Simulation summary

Formula  Space group  Case  Functional  N(E) within ~0.4 eV of EF [states/eV per atom]
intermetallic YLuZnIn  I4/mmm, no. 139  -  rev-vdW-DF2  0.645
ordered LaW₂Si₀.₅Ge₁.₅C  I4mm, no. 107  under uniaxial strain of -1.6% in the [110] direction  LDA  0.480
intermetallic Hf₃Pd  P4/mmm, no. 123  -  r²SCAN+SOC  0.939
intermetallic SrAu₂AgZn₂  C2/m, no. 12  -  HISS  0.302